formula  case  functional  remark  initial-state O 1s BE with the defect minus that without it, for one atom 3.5 Å from the defect center [eV]  initial-state Si 2p BE with the defect minus that without it, for one atom 3.6 Å from the defect center [eV]  initial-state Si 2p BE with the defect minus that without it, for one atom 3.8 Å from the defect center [eV]  average initial-state Si 2p BE shift due to the defect for 4 atoms 3.9 Å from its center [eV]  initial-state O 1s BE with the defect minus that without it, for one atom 4.0 Å from the defect center [eV]
(001)Si/SiO2 structure (model no. 3)  Si dangling bond (backed by three Si, a model of the Pb1 centre) (charge 0; spin moment 1 μB; 1.1 Å into the Si from the interface; nearest its centre are Si at 0.0 Å, Si at 2.3 Å and Si at 2.3 Å) in a stack  PBEsol on HSE06 geometries  atoms' shifts narrowly missed their lab check; one small model of the interface  0.03  0.03  -0.01  0.00  0.00